DFT results

| compound | space group | functional | remark | alloy formation enthalpy from the Cm parent compounds Y₂Sc₃InN₆ and Ga₂Sc₃InN₆ [meV/atom] |
|---|---|---|---|---|
| YGaSc3InN6 | Cm | DFT-PBE | doubtful: it includes the strain energy of another functional's geometry | 7.007 |